Calculated properties

We ran LC-ωPBE-D3(BJ)/SMD//B3LYP-D4 on Al-N bond breaking by OH⁻(aq) in AlN modeled as an Al(OH)F(H2O)-NHAl(OH)2(H2O) cluster (3 more waters included explicitly, 1 mol dm⁻³ etchant, proceeds by hydrolysis) (remark: this method missed its lab check; includes the metal's uptake of water; the metal may hold too few waters; forms with a further bridge, which can be much lower, were left out) and found that its Gibbs free energy of association of the separated reactants into the reactant complex at 25 °C is -52.3 kJ mol⁻¹, its Gibbs free energy of activation for Al–N bond cleavage at 25 °C relative to the separated reactants is -1.9 kJ mol⁻¹ and its relative free energy of the product complex (PC) at 25 °C, with the sum of the isolated reactants set to zero is -89.1 kJ mol⁻¹.
When a Zn atom (in C2H5Zn; bonded to C, and to 2 O and Ga of the surface) of reacted ZnEt2 (split into C2H5Zn (on Ga and O) and C2H5 (on Ga)) on clean β-Ga2O3(010) surface (0.73 nm⁻² coverage) is calculated with r2SCAN ΔSCF on r2SCAN+rVV10 geometries (remark: not checked against measurements; the surface is metastable, as it has a lower form; other products may be lower), the core-level Zn 2p3/2 binding-energy shift relative to Zn bonded to 2 C in gaseous ZnEt2 is 0.22 eV, the initial-state part of the Zn 2p3/2 shift (relative to Zn bonded to 2 C in gaseous ZnEt2) is 1.39 eV and the final-state (screening) part of the Zn 2p3/2 shift (relative to Zn bonded to 2 C in gaseous ZnEt2) is -1.17 eV.
When Zn on Cu's site in Cu2O in Pn-3m (net spin 0 μB at charge +1 and 1 μB at charge 0) is calculated with HISS (remark: other motions may carry the capture; such barriers missed their lab check, and real ones can be far lower), the Marcus-theory energy barrier to electron capture, initial charge +1 is 0.14 eV.
We ran r2SCAN-D4/SMD//B3LYP-D4 on the In-P bond-breaking step in wet etching of InP (modeled by the In(OH)2(H2O)-PH2 cluster) by liquid water (in water alone, 1 additional explicit solvent water, hydrolytic cleavage) (remark: this method missed its lab check; includes the metal's uptake of water; the metal may hold too few waters) and found that its relative free energy of the product complex (PC) at 25 °C, with the sum of the isolated reactants set to zero is 32.9 kJ mol⁻¹.
We ran optB88-vdW//rev-vdW-DF2 on the reaction H2O2* → OOH* + H* on Ir(111) precovered with 2.9 PF3 per nm² (1.03 nm² cell) (remark: the same calculation in rev-vdW-DF2 missed its lab check on clean surfaces' barriers; any barrier to entering the layer is left out; a reactant or product has no intact minimum; further bonds break past the saddle) and found that its transition-state energy relative to the gas-phase reactant is -0.05 eV.
When the band of the symmetric N-C stretch of CH3 bonded to N (the lower in wavenumber of 2 such; one mode per cell) at the reacting site after the step Hf(NMe2)4 → Hf(NMe2)3* + NMe2* on p(2×2) buckled-dimer reconstruction of clean Ge(100) (lateral cell size 1.3 nm²) is calculated with r2SCAN+rVV10 (remark: the product may have lower forms), the mean length of the bonds involved in the stretch is 1.474 angstrom and the Cartesian spring constant between the bonded atoms along the internuclear axis is 17.6 eV/Å².
We ran CCSD(T)//ωB97X-D3(BJ) on the gas-phase dissociative ionization e⁻ + BCl2(Me-amd) → BCl(Me-amd) + Cl⁺ + 2 e⁻ (Me-amd: N,N'-dimethylacetamidinato) (remark: not checked against measurements) and found that its 0 K thermochemical threshold energy is 17.36 eV.
When an O atom (neighbours In at 2.11 Å (which has 5 O), In at 2.15 Å (6 O), In at 2.23 Å (4 O), In at 2.38 Å (6 O); 1.89 Å from the defect) at an O vacancy (charge 0; the missing O was bonded to 3 In; nearest metals In at 2.1 Å, In at 2.2 Å, In at 2.8 Å, In at 3.6 Å and In at 3.6 Å) in amorphous In-Ga-Zn oxide (In:Ga:Zn = 10:1:1) (1 eV broadening, energy scale calibrated to ZnO's measured peak) is calculated with LAK with a full core hole on r2SCAN geometries (remark: not checked against measurements; a learned potential made the glass; it may ionize in a larger cell; includes a lasting rearrangement of the glass), the O K-edge XAS peak cross-section (1st of 2 peaks) is 0.90 Mb and the O K-edge XAS peak cross-section (peak 2 of 2) is 0.76 Mb.
When a surface Ti atom (bonded to 5 O, and to N of the adsorbate; 0.7 Å below the adsorbate-free surface's top heavy atom) beside intact adsorbed pyridine on TiO2(101) (anatase, clean surface) (0.86 nm⁻² coverage) is calculated with r2SCAN+rVV10, the shortest Ti–O bond is 1.84 angstrom, the maximum Ti–O bond length is 2.04 angstrom and the interatomic distance of the Ti-N bond (substrate to adsorbate) is 2.27 angstrom.
When a wurtzite ZnO(0001) thin-film capacitor with its top and bottom Ta(110) electrodes shorted together (8 cation planes, bcc Ta electrodes strained to the film, single domain) is calculated with PBEsol on r2SCAN+rVV10 geometries (remark: the same calculation in r2SCAN+rVV10 missed its lab check; an electrode reconstructed; an interface reacted; a band edge is near the Fermi level in r2SCAN+rVV10, so carriers may spill into the film; includes any change in the interface's bonding), the change in electron Schottky barrier height on polarization reversal (P away from minus toward the electrode) is -0.53 eV.
When the ligand transfer F* + SiCl4 → Cl* + SiFCl3, which hands Cl to a top Al atom (originally bonded to 3 O and 3 F; already with 2 Cl in place of as many F) on fluorinated α-Al2O3(0001), with 15.3 F per nm² (1.37 nm² cell) is calculated with transition-state theory on HSE06-D3(BJ)//r2SCAN+rVV10 (remark: r2SCAN+rVV10 missed its lab check on barriers; a higher saddle may lie on the way; a lower path may exist; a surface atom is also pulled from its site), the lg(r/s⁻¹) per free surface site at 150 °C, starting from the gas at a pressure of 1 Torr is -26.0, the lg(r/s⁻¹) per free surface site at 250 °C, starting from the gas at a pressure of 1 Torr is -20.4, the lg(r/s⁻¹) per free surface site at 350 °C, starting from the gas at a pressure of 1 Torr is -16.6, the log10(k/s⁻¹) from the adsorbed state at 150 °C is -20.2, the log10(k/s⁻¹) from the adsorbed state at 250 °C is -13.7 and the log10(k/s⁻¹) from the adsorbed state at 350 °C is -9.3.
We ran HISS on interstitial H in amorphous In-Mg-O with an In/Mg atomic ratio of 5/1 (remark: a learned potential made the glass; not checked against measurements) and found that its standard deviation over sites of the (+1/-1) transition level (only hydride configurations counted for charge -1) is 0.22 eV.
When Te on O's site in wurtzite ZnO in P63mc (in its lowest form at each charge) is calculated with DFT-HSE06 (remark: not checked against measurements), the one third of the trace of the isotropic elastic dipole tensor, Tr(P)/3, in the 0 charge state (positive if the defect expands the lattice) is 19.6 eV.
We ran DD-r2SCAN on the Sc_Hf-Nb_Hf complex in monoclinic hafnium(IV) oxide in P21/c (minimum-energy configuration at every charge state) (remark: the supercell may bias an open shell's anisotropy; not checked against measurements) and found that its ∂E^f/∂ε_biax, (001) plane, tensile ε > 0, q = -1, EF = VBM is 7 meV/% and its first derivative of the defect formation energy with respect to tensile strain, [100] uniaxial stress, q = -1, Fermi level pinned at the top of the valence band is -39 meV/%.
We ran HSE06 ΔSCF on r2SCAN+rVV10 geometries on a C atom (bonded to 3 H and N; one of 8 alike) of intact adsorbed Hf(NMe2)4 on clean β-Si3N4(10-10) surface (0.76 nm⁻² coverage) (remark: not checked against measurements; at best metastable, as a reacted form is lower; a bond of the surface opens) and found that its C 1s core-level shift (CLS) vs. C bonded to 3 H and N in gas-phase TDMAH, averaged over 8 such atoms is 1.70 eV.
We ran harmonic transition-state theory on RPBE//rev-vdW-DF2 on the AlClI* → AlI* + Cl* step on a θ-CuAl2(101) slab with mixed Al/Cu termination (remark: the surface itself rearranges) and found that its decadic logarithm of the forward rate coefficient in s⁻¹ at 200 °C is 8.7, its decadic logarithm of the forward rate coefficient in s⁻¹ at 300 °C is 9.3, its decadic logarithm of the forward rate coefficient in s⁻¹ at 400 °C is 9.8 and its log10 of the reverse rate constant in s⁻¹ at 300 °C, per site at unit coverages is 8.4.
We ran RPBE on r2SCAN geometries on vacancy-assisted Ga migration in AlMo3 in Pm-3n (from substitutional Ga on the Mo sublattice plus an Mo vacancy, the most stable pair having Ga on an Al site) (remark: the same calculation in r2SCAN missed its lab check; an upper bound) and found that its activation energy for diffusion with a frozen-in vacancy concentration is 2.10 eV.
We ran HISS on N on O's site near the interface of amorphous Al2O3 on amorphous InGaZn4O7 (2.3 Å into the amorphous Al2O3 from interface 1, at a site bonded to 4 Al) (remark: one site in one model; a metastable level in HSE06; the same calculation in HSE06 missed its lab check) and found that its trap energy ET − EV for the +1/0 transition, with respect to the a-InGaZn4O7 valence band is 2.15 eV.
We ran RPBE on r2SCAN geometries on germanium interstitial in amorphous Mo2C (initially placed in the largest voids and relaxed, averaged over sites) (remark: not checked against measurements; a learned potential made the glass) and found that its solution energy referenced to bulk Ge is 1.20 eV.
We ran RPBE ΔSCF on r2SCAN+rVV10 geometries on a Cl atom (in Cl4W; bonded to W, and to Ni of the surface; Cl-W 2.35 Å, Cl-surface Ni 2.43 Å) of reacted WCl5 (split into Cl4W (on Ni and Si) and Cl (on Si)) on bare NiSi(010), in the setting Pnma, whose b is the shortest axis (coverage 0.89 per nm²) (remark: its lab check passed, but had no case like this; the thin slab distorts; the surface is metastable, as it has a lower form; other products may be lower) and found that its Cl 2p3/2 core-level binding energy (CLBE, Fermi-level reference, aligned to one measured peak) is 198.62 eV.
When GeH4 adsorption on NH2- and H-covered Si(100)-2×1, one NH2 and one H per dimer, all NH2 on the same side of the row (undissociated, 0.85 molecules/nm²) is calculated with rev-vdW-DF2//r2SCAN+rVV10 (remark: not checked against measurements), the E_ads (negative for stable adsorption) is -0.18 eV.
When a Si atom (bonded to N and 3 C) of intact adsorbed SiMe3(NMe2) on clean (110) surface of In0.5Ga0.5As (0.69 nm⁻² coverage) is calculated with r2SCAN ΔSCF on r2SCAN+rVV10 geometries (remark: not checked against measurements; the alloy is an ordered stand-in), the Si 2p3/2 core-level shift relative to Si bonded to N and 3 C in gas-phase SiMe3(NMe2) is 0.21 eV, the initial-state contribution to the Si 2p3/2 core-level shift relative to Si bonded to N and 3 C in gaseous SiMe3(NMe2) is 1.48 eV and the final-state (screening) contribution to the Si 2p3/2 binding-energy shift relative to Si bonded to N and 3 C in gaseous SiMe3(NMe2) is -1.27 eV.
We ran RPBE//rev-vdW-DF2 on the surface reaction O2(ad) → 2 O(ad) on Ru(0001) with coadsorbed CO (5.9 nm⁻²) (simulation cell of 1.02 nm² in the surface plane) (remark: no saddle, as the path falls straight to the products) and found that its peak energy of the proposed pathway relative to the adsorbed products at infinite separation is 3.45 eV.
When CH3CH2OH* → CH3CHOH* + H* on Mo(110) precovered with 10.7 O/nm² (simulation cell of 1.12 nm² in the surface plane) is calculated with r2SCAN+rVV10//rev-vdW-DF2 (remark: not checked against measurements; the layer rearranges into a lower form than its reference; the layer has a lower arrangement that the search missed), the ΔE_rxn (species adsorbed separately) is 0.07 eV.
When the gas-phase silylation Pt(CH3)3Cp + SiH4 → Pt(SiH3)(CH3)2Cp + CH4 is calculated with r2SCAN-D4//ωB97X-D3(BJ) (remark: not checked against measurements), the enthalpy of reaction at 298 K is -122.6 kJ mol⁻¹.
When the point defect P_i in zinc blende cadmium(II) telluride is calculated with DD-RSH-CAM (remark: a lower state may be missing; a charge may not be stable; a further charge may be stable; this method missed its lab check), the max. stable charge state q is 3 e.
When P63mc 4H-SiC with 0.781% substitution of C by In (3.8×10²⁰ cm⁻³) (r2SCAN cell dimensions of the dopant-free crystal, periodic neutral dopants, h site 4-fold coordinated by Si, local point group 3m, spin-orbit effects excluded) is calculated with LAK on r2SCAN geometries (remark: not checked against measurements; another form is close in energy, and other methods may prefer it), the calculated majority-spin in-gap impurity band centroid above the valence band edge is 1.25 eV, the calculated offset from the valence band maximum to the bottom of the majority-spin in-gap dopant band is 1.10 eV, the calculated E_top − E_VBM of the majority-spin in-gap impurity band is 1.52 eV, the occupation of the spin-up (majority) impurity band in the bandgap is 100 %, the In contribution to the majority-spin impurity band in the band gap is 32 % and the total projected weight on In's neighbors of the in-gap impurity states in the majority spin channel is 26 %.
We ran G0W0@ωB97X-D3(BJ)//ωB97X-D3(BJ) on gaseous Ti(C5Me5)(OMe)2 (name: dimethoxo(pentamethylcyclopentadienyl)titanium) (remark: not checked against measurements) and found that its negative of the energy of occupied level 19 relative to vacuum, counted from the highest, degenerate levels grouped is 20.0 eV, its negative of the energy of occupied level 20 relative to vacuum, counted from the highest, degenerate levels grouped is 21.3 eV, its negative of the energy of occupied level 21 relative to vacuum, counted from the highest, degenerate levels grouped is 22.8 eV, its negative of the energy of occupied level 22 relative to vacuum, counted from the highest, degenerate levels grouped is 24.3 eV, its negative of the energy of occupied level 23 relative to vacuum, counted from the highest, degenerate levels grouped is 26.8 eV and its negative of the energy of occupied level 24 relative to vacuum, counted from the highest, degenerate levels grouped is 29.4 eV.
When oxygen vacancy (V_O) in amorphous indium gallium zinc oxide with In:Ga:Zn = 1:4:1 is calculated with DFT-r2SCAN (remark: a learned potential made the glass; not checked against measurements), the σ over sites of the lowest single-hop barrier for vacancy migration, charge +2 is 0.26 eV.
When a wurtzite Al0.67Sc0.33N(0001) thin-film capacitor with its top and bottom Mo(110) electrodes shorted together (8 cation planes thick, ordered alloy with zigzag chains of the rarer cation, bcc Mo strained to fit the film, abrupt single-domain model, with Ta in place of the metal of the electrode's first plane at its top interface) is calculated with LDA on r2SCAN+rVV10 geometries (remark: not checked against measurements), the shift in the average of the top and bottom electron barriers on switching the polarization from down to up is 0.11 eV and the ΔE (Pup state minus P_down state) is 0.18 J/m^2.
We ran r2SCAN on r2SCAN+rVV10 geometries on a free-standing rutile (P42/mnm) TiO2(110) slab with 6 cation layers (bare 2×1 supercell of 38 Å² with 2 Ga substituting for Ti and 1 O vacancy, dopants in cation layer 2 from the surface) (remark: the same calculation in r2SCAN+rVV10 missed its lab check) and found that its segregation energy of Ga from the film's middle, negative if favorable is 0.050 eV per Ga.
We ran ωB97M-V//ωB97X-D3(BJ) on gaseous NbHEt2 (name: diethylhydridoniobium) (remark: not checked against measurements) and found that its IP_ad is 6.25 eV.